DFT results

Within rVV10, the point defect $\mathrm{Te_{Bi}}$ (5-fold site) in monoclinic At1 Bi1 in C2/m (site fraction 1/12) (remark: doubtful) is found to have a ΔE$_{sub}$ of 0.88 eV.

Within SevenNet-l3i5 (machine-learned potential), the point defect $\mathrm{Be_{Fe}}$ in orthorhombic iron monoboride (FeB) in Cmcm (site fraction 1/12) is found to have a ΔE$_{sub}$ of 0.75 eV.

Within vdW-DF-cx, Te substituting for Sb in BaMg2SbBi in P3m1 (1 in 9) (remark: doubtful: it includes the strain energy of another functional's geometry) is found to have a ΔE$_{sub}$ of -0.04 eV.

Zr substituting for Sc in ScRh2Pt in P4/mmm (1 in 8) was studied in DFT-HSE06 (remark: doubtful: it includes the strain energy of another functional's geometry), where its ΔE$_{sub}$ equals -0.39 eV.

Within DFT-r2SCAN, the point defect $\mathrm{Cd_{Li}}$ in monoclinic lithium triniobate (LiNb$_3$O$_8$) in P2$_1$/m (site fraction 1/4) (remark: doubtful) is found to have a ΔE$_{sub}$ of 3.40 eV.

The point defect $\mathrm{Sb_{Se}}$ in trigonal Pb2 S2 Se1 Sn1 in P-3m1 (site fraction 1/4) was studied in DFT-r2SCAN (remark: doubtful), where its ΔE$_{sub}$ equals 1.88 eV.

Within optPBE-vdW, the point defect $\mathrm{Si_{C}}$ in hexagonal C2 Hf4 Sb1 Te1 in P-6m2 (site fraction 1/8) is found to have a ΔE$_{sub}$ of 1.77 eV.

Within DFT-HSE06, the point defect $\mathrm{S_{O}}$ (site 1 of 3) in monoclinic Sr$_2$CaWO$_6$ (site fraction 1/24) is found to have a ΔE$_{sub}$ of 3.52 eV.

The point defect $\mathrm{Bi_{Sn}}$ (site 3 of 3) in monoclinic Au1 Cu7 Sn8 in P2/m (site fraction 1/16) was studied in PET-MAD-S 1.6 (machine-learned potential), where its ΔE$_{sub}$ equals 0.25 eV.

The point defect $\mathrm{Ag_{Rh}}$ in cubic Rh3 V1 in Pm-3m (site fraction 1/24) was studied in rev-vdW-DF2 (remark: doubtful: it includes the strain energy of another functional's geometry), where its ΔE$_{sub}$ equals 1.57 eV.

Within DFT-PBEsol, Ga substituting for Al in InAl2 in P-3m1 (1 in 18) is found to have a ΔE$_{sub}$ of -0.07 eV.

Within DFT-r2SCAN, the point defect $\mathrm{Ga_{Si}}$ in thortveitite-type indium disilicate (site fraction 1/8) is found to have a ΔE$_{sub}$ of 5.91 eV.